Calculated properties

Calculations on W on Ag's site in Ag in Fm-3m with GGA-PBEsol (remark: it's magnetic in only some functionals; its electronic state is unsure) yield a local magnetic moment of the W defect atom along the cell's of 0.00 μB.